Relaxed structures from a DFT study of the reaction O-H* + HfCp(NMe2)3 → O-Hf(C5H5)(NMe2)2* + HNMe2 (first ligand exchange) on amorphous InGaZnO4 with 6.9 OH per nm²

They can include metastable forms, forms that only their symmetry keeps from distorting, and reference structures, such as a clean host or a free molecule. Many lattices were held, and may come from another functional. Learned potentials proposed many of the starting structures, and made any amorphous part.

A slab (11 C, 12 Ga, 37 H, 1 Hf, 12 In, 3 N, 55 O and 12 Zn atoms), relaxed in r2SCAN+rVV10 with the first 49 atoms held:
143
Lattice="10.829 0 0 0.3179 10.7511 0 0 0 30" pbc="T T F"
H 6.159 1.301 6.038
H 9.985 6.903 6
O 6.706 1.677 6.732
H 1.831 8.44 6.737
O 10.09 6.826 6.95
O 8.868 9.608 7.05
H 6.772 5.285 7.134
O 2.513 8.651 7.381
H 3.297 10.146 7.561
Zn 3.717 7.121 7.902
Zn 6.086 3.032 8.03
O 6.423 4.947 7.963
O 2.601 5.678 8.016
In 7.698 0.346 8.124
Zn 0.766 6.134 8.088
Ga 9.493 8.29 8.071
O 3.888 10.652 8.162
O 5.386 7.717 8.442
O 4.489 2.702 9.114
O 0.259 7.92 9.051
O 1.716 3.176 9.243
Zn 1.709 9.127 9.236
Ga 4.83 9.322 9.173
O 7.258 2.042 9.269
In 2.622 1.39 9.402
H 9.552 5.044 9.396
O 10.501 5.272 9.447
O 6.345 10.305 9.376
O 8.415 7.617 9.45
In 3.377 4.463 9.578
In 6.727 6.307 9.645
O 9.246 10.389 9.787
O 0.994 0.127 9.881
O 3.435 8.629 10.243
In 5.629 1.426 10.6
O 8.09 4.944 10.619
O 4.987 5.459 10.582
Ga 10.218 0.599 10.681
O 9.913 2.411 10.734
Zn 8.079 2.971 10.749
In 10.23 7.105 10.838
In 7.68 9.351 10.783
In 0.573 3.853 10.89
O 3.678 0.929 11.12
O 2.184 5.177 11.183
Zn 4.381 7.154 11.381
O 6.287 7.765 11.385
O 6.467 2.804 11.964
Zn 2.419 8.977 11.968
O 0.554 8.519 11.882
O 6.571 0.06 11.985
O 1.529 2.358 12.132
O 10.409 5.547 12.217
Zn 5.667 4.567 12.302
Ga 8.678 4.996 12.435
O 9.95 0.35 12.533
O 8.752 8.315 12.498
Ga 2.882 1.185 12.868
O 3.313 7.328 12.907
Ga 7.084 7.543 13.079
Ga 10.282 9.344 13.114
O 8.922 3.328 13.202
O 7.173 5.712 13.233
In 2.301 5.44 13.278
O 3.038 10.105 13.329
In 10.754 2.178 13.489
In 6.545 1.244 13.615
O 4.267 4.632 13.69
O 4.447 1.64 13.873
Zn 4.091 8.624 14.174
O 6.006 8.39 14.282
O 1.637 1.337 14.484
O 0.989 4.067 14.543
Ga 4.705 3.227 14.768
O 1.283 6.615 14.765
O 10.767 9.622 14.877
O 6.599 2.968 14.971
Ga 8.407 3.417 15.005
O 7.371 0.007 15.12
H 1.8 7.297 15.241
Zn 1.878 10.305 15.242
O 9.683 2.115 15.439
O 9.103 4.995 15.608
Ga 0.186 5.365 15.74
Ga 6.905 9.183 15.712
Zn 9.176 0.318 15.765
O 2.915 8.713 15.764
O 8.258 7.991 16.038
In 1.623 2.594 16.12
H 6.137 5.538 16.055
O 3.714 3.146 16.341
Zn 10.227 8.471 16.362
H 3.489 8.881 16.528
H 2.902 5.7 16.7
Ga 8.509 6.316 16.833
H 4.431 6.572 16.83
O 6.627 5.615 16.882
H 6.626 2.302 16.98
O 10.438 6.705 16.962
O 5.595 9.39 16.98
O 1.502 0.71 17.069
H 3.998 3.822 17.066
O 0.668 4.132 17.212
H 5.531 10.306 17.272
C 3.66 6.062 17.412
O 10.058 10.173 17.422
H 0.681 0.493 17.539
C 6.767 2.494 18.036
H 1.09 4.569 17.959
H 3.166 6.822 18.036
H 8.903 3.126 18.149
H 9.413 10.171 18.136
N 4.231 4.981 18.215
H 6.871 7.88 18.639
C 7.958 2.946 18.652
H 2.666 3.638 18.827
Hf 6.289 4.85 18.842
N 8.169 6.185 18.791
H 4.742 2.09 18.863
C 5.767 2.392 19.032
H 8.571 8.267 18.951
C 3.262 4.489 19.198
C 7.766 7.552 19.181
H 9.76 4.878 19.287
H 2.566 5.286 19.5
H 10.128 6.594 19.481
C 9.344 5.837 19.6
H 4.673 7.186 19.582
C 7.691 3.115 20.035
H 3.758 4.147 20.111
C 6.341 2.765 20.269
H 7.568 7.597 20.257
N 5.815 5.744 20.639
C 4.945 6.909 20.604
H 9.069 5.78 20.663
H 8.399 3.45 20.779
H 5.426 7.789 21.059
H 5.829 2.8 21.22
H 4.012 6.728 21.163
C 6.248 5.519 22
H 6.923 4.666 22.075
H 6.779 6.398 22.406
H 5.391 5.337 22.671

A slab (9 C, 12 Ga, 30 H, 1 Hf, 12 In, 2 N, 55 O and 12 Zn atoms), relaxed in r2SCAN+rVV10 with the first 49 atoms held:
133
Lattice="10.829 0 0 0.3179 10.7511 0 0 0 30" pbc="T T F"
H 6.159 1.301 6.038
H 9.985 6.903 6
O 6.706 1.677 6.732
H 1.831 8.44 6.737
O 10.09 6.826 6.95
O 8.868 9.608 7.05
H 6.772 5.285 7.134
O 2.513 8.651 7.381
H 3.297 10.146 7.561
Zn 3.717 7.121 7.902
Zn 6.086 3.032 8.03
O 6.423 4.947 7.963
O 2.601 5.678 8.016
In 7.698 0.346 8.124
Zn 0.766 6.134 8.088
Ga 9.493 8.29 8.071
O 3.888 10.652 8.162
O 5.386 7.717 8.442
O 4.489 2.702 9.114
O 0.259 7.92 9.051
O 1.716 3.176 9.243
Zn 1.709 9.127 9.236
Ga 4.83 9.322 9.173
O 7.258 2.042 9.269
In 2.622 1.39 9.402
H 9.552 5.044 9.396
O 10.501 5.272 9.447
O 6.345 10.305 9.376
O 8.415 7.617 9.45
In 3.377 4.463 9.578
In 6.727 6.307 9.645
O 9.246 10.389 9.787
O 0.994 0.127 9.881
O 3.435 8.629 10.243
In 5.629 1.426 10.6
O 8.09 4.944 10.619
O 4.987 5.459 10.582
Ga 10.218 0.599 10.681
O 9.913 2.411 10.734
Zn 8.079 2.971 10.749
In 10.23 7.105 10.838
In 7.68 9.351 10.783
In 0.573 3.853 10.89
O 3.678 0.929 11.12
O 2.184 5.177 11.183
Zn 4.381 7.154 11.381
O 6.287 7.765 11.385
O 6.467 2.804 11.964
Zn 2.419 8.977 11.968
O 0.566 8.515 11.874
O 6.557 0.061 11.975
O 1.545 2.373 12.137
O 10.394 5.525 12.216
Zn 5.653 4.573 12.32
Ga 8.669 4.962 12.445
O 8.778 8.315 12.432
O 9.951 0.354 12.526
Ga 2.899 1.189 12.872
O 3.31 7.311 12.905
Ga 7.141 7.537 13.087
Ga 10.284 9.343 13.095
O 7.171 5.702 13.231
O 8.895 3.3 13.261
In 2.294 5.419 13.285
O 3.075 10.098 13.326
In 10.752 2.177 13.459
In 6.566 1.281 13.587
O 4.255 4.599 13.713
O 4.465 1.634 13.868
Zn 4.136 8.616 14.129
O 6.035 8.401 14.289
O 1.639 1.318 14.47
O 0.923 4.062 14.555
Ga 4.7 3.2 14.806
O 1.287 6.591 14.779
O 10.875 9.643 14.821
O 7.561 0.017 14.919
O 6.584 2.918 15.073
Ga 8.392 3.358 15.075
H 1.836 7.301 15.189
Zn 1.959 10.275 15.219
O 8.504 7.889 15.398
O 9.776 2.127 15.498
Ga 7.186 9.191 15.544
Zn 9.299 0.309 15.735
O 2.934 8.629 15.692
O 9.052 4.904 15.764
Ga 0.179 5.357 15.776
H 6.029 6.75 15.801
In 1.405 2.521 16.123
Zn 10.336 8.408 16.187
O 3.566 3.04 16.297
H 3.371 8.453 16.546
H 3.042 5.967 16.623
Ga 8.433 6.448 16.636
O 6.444 6.522 16.646
O 10.377 6.702 16.945
O 1.35 0.622 17.046
H 3.673 3.743 16.95
H 4.69 5.438 17.016
O 0.91 4.236 17.237
O 6.554 9.269 17.23
C 3.784 5.878 17.433
O 9.861 10 17.363
H 0.569 0.356 17.555
H 9.033 9.893 17.85
H 0.35 4.234 18.02
H 1.971 7.484 17.967
N 4.064 7.164 18.055
H 3.341 5.182 18.173
H 6.563 4.821 18.289
Hf 6.072 7.798 18.396
N 7.937 6.42 18.601
C 2.807 7.576 18.679
H 8.183 4.303 18.777
C 7.413 5.076 18.925
H 2.832 8.609 19.02
H 9.562 7.618 19.239
H 9.847 5.891 19.341
H 6.302 0.044 19.421
C 9.085 6.668 19.48
H 2.541 6.932 19.535
H 4.118 9.97 19.733
C 6.32 9.886 19.92
H 7.099 5.023 19.977
C 4.996 9.427 20.051
C 7.181 8.897 20.422
H 8.784 6.665 20.534
H 8.258 8.956 20.455
C 5.031 8.161 20.695
C 6.379 7.825 20.913
H 4.178 7.553 20.955
H 6.737 6.926 21.395

A slab (9 C, 12 Ga, 30 H, 1 Hf, 12 In, 2 N, 55 O and 12 Zn atoms), relaxed in r2SCAN+rVV10 with the first 49 atoms held:
133
Lattice="10.829 0 0 0.3179 10.7511 0 0 0 30" pbc="T T F"
H 6.159 1.301 6.038
H 9.985 6.903 6
O 6.706 1.677 6.732
H 1.831 8.44 6.737
O 10.09 6.826 6.95
O 8.868 9.608 7.05
H 6.772 5.285 7.134
O 2.513 8.651 7.381
H 3.297 10.146 7.561
Zn 3.717 7.121 7.902
Zn 6.086 3.032 8.03
O 6.423 4.947 7.963
O 2.601 5.678 8.016
In 7.698 0.346 8.124
Zn 0.766 6.134 8.088
Ga 9.493 8.29 8.071
O 3.888 10.652 8.162
O 5.386 7.717 8.442
O 4.489 2.702 9.114
O 0.259 7.92 9.051
O 1.716 3.176 9.243
Zn 1.709 9.127 9.236
Ga 4.83 9.322 9.173
O 7.258 2.042 9.269
In 2.622 1.39 9.402
H 9.552 5.044 9.396
O 10.501 5.272 9.447
O 6.345 10.305 9.376
O 8.415 7.617 9.45
In 3.377 4.463 9.578
In 6.727 6.307 9.645
O 9.246 10.389 9.787
O 0.994 0.127 9.881
O 3.435 8.629 10.243
In 5.629 1.426 10.6
O 8.09 4.944 10.619
O 4.987 5.459 10.582
Ga 10.218 0.599 10.681
O 9.913 2.411 10.734
Zn 8.079 2.971 10.749
In 10.23 7.105 10.838
In 7.68 9.351 10.783
In 0.573 3.853 10.89
O 3.678 0.929 11.12
O 2.184 5.177 11.183
Zn 4.381 7.154 11.381
O 6.287 7.765 11.385
O 6.467 2.804 11.964
Zn 2.419 8.977 11.968
O 0.555 8.51 11.893
O 6.575 0.065 11.987
O 1.531 2.354 12.129
O 10.41 5.542 12.217
Zn 5.667 4.568 12.299
Ga 8.681 4.99 12.443
O 9.958 0.343 12.537
O 8.751 8.314 12.5
Ga 2.885 1.189 12.871
O 3.307 7.328 12.905
Ga 7.079 7.543 13.078
Ga 10.279 9.338 13.119
O 8.903 3.288 13.166
O 7.168 5.713 13.22
In 2.314 5.438 13.278
O 3.036 10.107 13.331
In 10.751 2.182 13.477
In 6.531 1.269 13.607
O 4.264 4.623 13.668
O 4.441 1.66 13.885
Zn 4.08 8.621 14.174
O 5.994 8.417 14.258
O 1.611 1.323 14.48
O 1.028 4.071 14.522
Ga 4.698 3.254 14.792
O 1.317 6.632 14.809
O 10.754 9.605 14.892
O 6.595 2.98 15.007
Ga 8.397 3.416 14.973
O 7.375 0.032 15.103
Zn 1.871 10.295 15.237
O 9.151 5.055 15.344
H 1.844 7.305 15.291
O 9.68 2.141 15.457
Zn 9.182 0.329 15.744
Ga 0.222 5.369 15.704
Ga 6.871 9.23 15.682
O 2.911 8.71 15.771
O 8.219 8.01 15.978
In 1.633 2.582 16.112
O 3.681 3.168 16.34
Zn 10.211 8.472 16.397
H 4.96 6.064 16.479
H 3.488 8.888 16.532
Ga 8.527 6.311 16.588
H 3.232 6.113 16.885
H 6.427 1.87 16.972
O 10.339 6.667 16.979
O 5.577 9.427 16.956
O 1.467 0.706 17.071
H 3.97 3.834 17.121
O 0.825 4.225 17.163
C 4.246 6.081 17.309
O 10.007 10.166 17.424
H 5.621 10.288 17.386
H 0.648 0.487 17.541
O 7.392 5.411 17.637
H 4.4 7.017 17.865
C 6.539 2.011 18.04
H 0.29 4.244 17.961
H 9.349 10.156 18.126
H 8.727 2.389 18.24
N 4.405 4.886 18.15
C 7.755 2.296 18.711
H 4.454 1.808 18.795
H 2.386 4.958 18.783
Hf 6.35 4.381 18.855
C 5.501 1.985 19.006
C 3.393 4.89 19.212
H 6.22 7.09 19.277
H 3.452 3.97 19.804
H 3.527 5.739 19.899
C 7.464 2.462 20.088
C 6.072 2.262 20.269
C 6.354 6.868 20.342
N 6.457 5.432 20.587
H 7.262 7.396 20.673
H 8.178 2.705 20.863
H 5.499 7.307 20.878
H 5.537 2.329 21.206
C 6.636 5.174 21.996
H 6.735 4.106 22.194
H 7.537 5.677 22.384
H 5.784 5.549 22.584

A slab (9 C, 12 Ga, 30 H, 1 Hf, 12 In, 2 N, 55 O and 12 Zn atoms), relaxed in r2SCAN+rVV10 with the first 49 atoms held:
133
Lattice="10.829 0 0 0.3179 10.7511 0 0 0 30" pbc="T T F"
H 6.159 1.301 6.038
H 9.985 6.903 6
O 6.706 1.677 6.732
H 1.831 8.44 6.737
O 10.09 6.826 6.95
O 8.868 9.608 7.05
H 6.772 5.285 7.134
O 2.513 8.651 7.381
H 3.297 10.146 7.561
Zn 3.717 7.121 7.902
Zn 6.086 3.032 8.03
O 6.423 4.947 7.963
O 2.601 5.678 8.016
In 7.698 0.346 8.124
Zn 0.766 6.134 8.088
Ga 9.493 8.29 8.071
O 3.888 10.652 8.162
O 5.386 7.717 8.442
O 4.489 2.702 9.114
O 0.259 7.92 9.051
O 1.716 3.176 9.243
Zn 1.709 9.127 9.236
Ga 4.83 9.322 9.173
O 7.258 2.042 9.269
In 2.622 1.39 9.402
H 9.552 5.044 9.396
O 10.501 5.272 9.447
O 6.345 10.305 9.376
O 8.415 7.617 9.45
In 3.377 4.463 9.578
In 6.727 6.307 9.645
O 9.246 10.389 9.787
O 0.994 0.127 9.881
O 3.435 8.629 10.243
In 5.629 1.426 10.6
O 8.09 4.944 10.619
O 4.987 5.459 10.582
Ga 10.218 0.599 10.681
O 9.913 2.411 10.734
Zn 8.079 2.971 10.749
In 10.23 7.105 10.838
In 7.68 9.351 10.783
In 0.573 3.853 10.89
O 3.678 0.929 11.12
O 2.184 5.177 11.183
Zn 4.381 7.154 11.381
O 6.287 7.765 11.385
O 6.467 2.804 11.964
Zn 2.419 8.977 11.968
O 0.559 8.513 11.883
O 6.575 0.07 11.976
O 1.547 2.36 12.121
O 10.401 5.529 12.214
Zn 5.663 4.574 12.306
Ga 8.675 4.974 12.448
O 9.957 0.347 12.53
O 8.758 8.31 12.47
Ga 2.904 1.189 12.875
O 3.31 7.32 12.91
Ga 7.093 7.542 13.088
Ga 10.272 9.336 13.101
O 8.9 3.28 13.204
O 7.169 5.71 13.225
In 2.308 5.431 13.278
O 3.054 10.102 13.333
In 10.758 2.18 13.445
In 6.558 1.273 13.596
O 4.266 4.614 13.691
O 4.459 1.649 13.899
O 5.998 8.464 14.238
Zn 4.087 8.612 14.185
O 1.635 1.333 14.465
O 0.991 4.073 14.528
Ga 4.739 3.239 14.796
O 1.275 6.63 14.769
O 10.792 9.618 14.853
O 7.49 0.016 14.997
O 6.614 2.94 15.038
Ga 8.416 3.377 15.024
H 1.8 7.356 15.19
Zn 1.884 10.3 15.205
O 9.768 2.14 15.477
O 9.148 4.986 15.481
O 8.356 7.931 15.646
Ga 7.028 9.21 15.594
Zn 9.246 0.327 15.727
Ga 0.22 5.382 15.73
O 2.817 8.656 15.706
In 1.481 2.572 16.101
O 3.624 3.158 16.315
Zn 10.264 8.433 16.293
Ga 8.504 6.341 16.595
H 3.129 8.535 16.631
H 3.301 6.215 16.774
H 3.682 3.938 16.884
O 1.378 0.693 17.045
H 5.002 6.663 17.016
O 10.338 6.677 16.996
O 6.085 9.347 17.115
O 0.991 4.316 17.185
O 10.019 10.106 17.383
H 0.539 0.445 17.47
C 4.053 6.488 17.533
O 7.247 5.682 17.674
H 0.506 4.381 18.014
H 1.563 7.178 18.097
H 9.368 10.09 18.091
H 4.09 1.211 18.156
H 4.205 5.617 18.197
H 6.878 6.366 18.278
N 3.622 7.66 18.293
Hf 5.162 8.969 18.74
C 2.308 7.425 18.867
H 8.227 8.59 18.899
C 4.152 0.606 19.052
H 2.424 10.529 19.19
H 1.955 8.304 19.409
H 2.327 6.576 19.572
N 6.503 7.653 19.632
C 3.421 10.585 19.603
H 6.281 0.836 19.671
C 5.306 0.397 19.845
H 8.543 7.111 19.814
C 7.904 8.006 19.77
H 5.007 6.551 20.615
H 6.63 5.847 20.725
C 6.069 6.795 20.721
H 8.108 8.602 20.677
C 3.921 9.91 20.745
C 5.283 10.256 20.895
H 3.367 9.228 21.377
H 6.212 7.266 21.709
H 5.952 9.896 21.666

A slab (9 C, 12 Ga, 30 H, 1 Hf, 12 In, 2 N, 55 O and 12 Zn atoms), relaxed in r2SCAN+rVV10 with the first 49 atoms held:
133
Lattice="10.829 0 0 0.3179 10.7511 0 0 0 30" pbc="T T F"
H 6.159 1.301 6.038
H 9.985 6.903 6
O 6.706 1.677 6.732
H 1.832 8.44 6.737
O 10.09 6.826 6.95
O 8.868 9.608 7.05
H 6.772 5.285 7.134
O 2.513 8.651 7.381
H 3.297 10.146 7.561
Zn 3.717 7.121 7.902
Zn 6.086 3.032 8.03
O 6.423 4.947 7.963
O 2.601 5.678 8.016
In 7.698 0.346 8.124
Zn 0.766 6.134 8.088
Ga 9.493 8.29 8.071
O 3.888 10.652 8.162
O 5.386 7.717 8.442
O 4.489 2.702 9.114
O 0.259 7.92 9.051
O 1.716 3.176 9.243
Zn 1.709 9.127 9.236
Ga 4.83 9.322 9.173
O 7.258 2.042 9.269
In 2.622 1.39 9.402
H 9.552 5.044 9.396
O 10.501 5.272 9.447
O 8.415 7.617 9.45
O 6.345 10.305 9.376
In 3.377 4.463 9.578
In 6.727 6.307 9.645
O 9.246 10.39 9.787
O 0.994 0.127 9.881
O 3.435 8.628 10.243
In 5.629 1.426 10.6
O 8.09 4.944 10.619
O 4.987 5.459 10.582
Ga 10.218 0.599 10.681
O 9.913 2.411 10.734
Zn 8.079 2.971 10.749
In 10.23 7.105 10.838
In 7.68 9.351 10.783
In 0.573 3.853 10.89
O 3.678 0.929 11.12
O 2.184 5.177 11.183
Zn 4.381 7.154 11.381
O 6.286 7.765 11.385
O 6.467 2.804 11.964
Zn 2.419 8.978 11.968
O 0.559 8.513 11.882
O 6.567 0.062 11.979
O 1.532 2.333 12.112
O 10.393 5.541 12.213
Zn 5.661 4.559 12.284
Ga 8.669 4.98 12.439
O 9.963 0.336 12.539
O 8.761 8.314 12.479
Ga 2.887 1.197 12.888
O 3.313 7.329 12.909
Ga 7.096 7.56 13.071
Ga 10.29 9.327 13.124
O 8.907 3.312 13.222
O 7.174 5.725 13.235
In 2.314 5.44 13.27
O 3.018 10.115 13.343
In 10.755 2.175 13.459
In 6.522 1.233 13.616
O 4.289 4.64 13.685
O 4.438 1.675 13.907
O 5.994 8.447 14.224
Zn 4.078 8.626 14.183
O 0.942 4.083 14.435
O 1.625 1.361 14.511
O 1.229 6.654 14.716
Ga 4.751 3.269 14.812
O 10.771 9.544 14.9
O 6.608 2.87 15.037
Ga 8.395 3.352 15.028
O 7.774 10.731 15.038
H 6.01 5.812 15.213
H 1.756 7.309 15.221
Zn 1.866 10.314 15.255
O 9.73 2.099 15.463
Ga 0.177 5.363 15.64
Ga 6.948 9.197 15.635
Zn 9.245 0.275 15.735
O 9.065 4.945 15.658
O 8.267 7.9 15.788
O 2.895 8.698 15.763
In 1.456 2.632 16.142
O 6.199 5.664 16.15
O 3.601 3.259 16.305
Zn 10.148 8.349 16.369
Ga 7.925 6.216 16.48
H 3.425 8.793 16.566
H 3.689 4.077 16.812
O 10.488 6.607 17.032
O 5.778 9.392 17.018
O 1.429 0.715 17.057
O 0.774 4.318 17.155
H 5.664 10.32 17.248
O 9.958 10.054 17.406
H 0.69 0.451 17.624
H 9.971 2.047 18.054
H 1.846 7.008 18.065
H 9.29 10.064 18.099
H 6.649 4.624 18.44
N 8.177 6.106 18.426
Hf 10.381 5.195 18.572
H 6.101 6.243 18.842
H 9.249 7.917 18.75
H 7.467 8.101 18.767
C 10.023 2.664 18.943
C 6.927 5.534 18.973
C 8.309 7.449 19.043
H 1.323 8.417 19.003
C 1.622 7.356 19.074
H 7.907 3.24 19.217
H 1.366 2.67 19.452
C 8.934 3.325 19.533
C 0.359 2.998 19.675
N 0.586 6.547 19.702
H 2.553 7.32 19.662
H 7.028 5.315 20.042
H 8.318 7.351 20.137
C 9.419 4.079 20.637
C 10.81 3.849 20.731
C 0.452 6.926 21.09
H 0.246 8.006 21.177
H 8.822 4.676 21.314
H 0.651 4.281 21.458
H 10.458 6.399 21.576
H 1.372 6.732 21.666

A slab (9 C, 12 Ga, 30 H, 1 Hf, 12 In, 2 N, 55 O and 12 Zn atoms), relaxed in r2SCAN+rVV10 with the first 49 atoms held:
133
Lattice="10.829 0 0 0.3179 10.7511 0 0 0 30" pbc="T T F"
H 6.159 1.301 6.038
H 9.985 6.903 6
O 6.706 1.677 6.732
H 1.831 8.44 6.737
O 10.09 6.826 6.95
O 8.868 9.608 7.05
H 6.772 5.285 7.134
O 2.513 8.651 7.381
H 3.297 10.146 7.561
Zn 3.717 7.121 7.902
Zn 6.086 3.032 8.03
O 6.423 4.947 7.963
O 2.601 5.678 8.016
In 7.698 0.346 8.124
Zn 0.766 6.134 8.088
Ga 9.493 8.29 8.071
O 3.888 10.652 8.162
O 5.386 7.717 8.442
O 4.489 2.702 9.114
O 0.259 7.92 9.051
O 1.716 3.176 9.243
Zn 1.709 9.127 9.236
Ga 4.83 9.322 9.173
O 7.258 2.042 9.269
In 2.622 1.39 9.402
H 9.552 5.044 9.396
O 10.501 5.272 9.447
O 6.345 10.305 9.376
O 8.415 7.617 9.45
In 3.377 4.463 9.578
In 6.727 6.307 9.645
O 9.246 10.389 9.787
O 0.994 0.127 9.881
O 3.435 8.629 10.243
In 5.629 1.426 10.6
O 8.09 4.944 10.619
O 4.987 5.459 10.582
Ga 10.218 0.599 10.681
O 9.913 2.411 10.734
Zn 8.079 2.971 10.749
In 10.23 7.105 10.838
In 7.68 9.351 10.783
In 0.573 3.853 10.89
O 3.678 0.929 11.12
O 2.184 5.177 11.183
Zn 4.381 7.154 11.381
O 6.287 7.765 11.385
O 6.467 2.804 11.964
Zn 2.419 8.977 11.968
O 0.563 8.505 11.887
O 6.576 0.07 11.973
O 1.547 2.366 12.122
O 10.404 5.535 12.22
Zn 5.665 4.575 12.305
Ga 8.676 4.978 12.445
O 9.963 0.341 12.533
O 8.765 8.312 12.468
Ga 2.901 1.194 12.874
O 3.305 7.318 12.907
Ga 7.103 7.547 13.088
Ga 10.283 9.33 13.113
O 8.899 3.287 13.202
O 7.174 5.714 13.228
In 2.308 5.429 13.287
O 3.041 10.107 13.329
In 10.757 2.179 13.444
In 6.559 1.266 13.597
O 4.266 4.608 13.685
O 4.461 1.643 13.898
Zn 4.102 8.621 14.146
O 6.006 8.481 14.218
O 1.64 1.338 14.463
O 0.973 4.088 14.534
Ga 4.737 3.234 14.793
O 1.355 6.615 14.853
O 10.821 9.593 14.864
O 7.477 0.019 15.013
O 6.612 2.935 15.043
Ga 8.415 3.372 15.021
Zn 1.897 10.292 15.202
H 1.883 7.298 15.318
O 9.773 2.137 15.461
O 9.135 4.971 15.521
O 8.339 7.95 15.647
Ga 6.995 9.215 15.609
Zn 9.255 0.323 15.725
Ga 0.22 5.391 15.761
O 2.976 8.724 15.773
In 1.471 2.569 16.101
O 3.62 3.168 16.313
Zn 10.223 8.472 16.359
H 3.538 8.858 16.548
Ga 8.479 6.355 16.582
H 3.669 3.966 16.855
O 1.379 0.685 17.036
O 10.314 6.685 16.999
O 5.99 9.371 17.101
O 0.982 4.302 17.203
H 6.768 1.314 17.304
O 9.962 10.142 17.396
H 0.559 0.439 17.498
O 7.133 5.788 17.626
H 8.32 1.876 17.955
H 0.486 4.345 18.027
H 9.201 10.247 18.012
C 7.32 1.496 18.231
H 6.789 6.518 18.163
H 3.005 9.781 18.355
H 3.922 1.37 18.595
H 6.816 2.311 18.777
H 8.812 8.411 18.801
N 7.426 0.279 19.028
Hf 6.162 9.683 19.002
C 3.662 10.052 19.17
C 3.977 0.557 19.31
H 8.674 6.772 19.454
C 8.461 7.831 19.66
N 7.043 8.054 19.922
H 9.222 0.799 20.022
C 8.178 0.528 20.248
C 4.012 9.259 20.285
C 4.7 0.55 20.531
H 9.082 8.125 20.523
H 3.681 8.246 20.465
H 7.748 1.355 20.836
H 6.783 6.128 20.75
H 5.297 1.365 20.92
H 8.513 10.387 20.881
C 6.63 7.187 21.01
C 4.844 10.035 21.135
H 5.577 7.323 21.254
H 7.219 7.381 21.922
H 5.287 9.706 22.065
